Experiment gives Xe (solid, Fm-3m) a band gap of 9.3 eV (55 K). revPBE0 predicts that Xe (space group No. 229) has a calculated Eg of 8.35 eV.
r2SCANh gives LiPbCoH6 (space group No. 156) a calculated Eg of 2.71 eV.
r2SCAN+D3(BJ) predicts that HfZrTaS6 (space group P3m1) has a calculated Eg of 0.00 eV.
r2SCANh gives Ca2ZrTiN4 (space group P4mm) a calculated Eg of 2.09 eV.
HSE12s predicts that AsO (space group Cmc21) (at 4.5 GPa) has a calculated Eg of 0.00 eV.
HSE12s predicts that Ti4Si3O (space group No. 65) has a calculated Eg of 0.00 eV.
B3LYP gives Ge2As2Te5 (space group No. 164) a calculated Eg of 1.02 eV.
DFT-HSE06 predicts that MgCrF5 (space group No. 15) (spins up-up-down-down) has a calculated Eg of 5.15 eV.
PBEsol+DMFT predicts that Ni3Ir4 (space group No. 139) has a calculated Eg of 0.00 eV.
evGW0@PBEsol gives SnGeO4 (space group Cmmm) (+2.4% biaxial strain in the (100) plane, other dimensions held) a calculated Eg of 2.36 eV.
DFT-r2SCAN predicts that Ag2As2SeS5 (space group No. 8) (at 3 GPa) has a calculated Eg of 0.00 eV.
DFT-HSE06 gives Ta2RuGe2 (space group P4/mbm) a calculated Eg of 0.00 eV.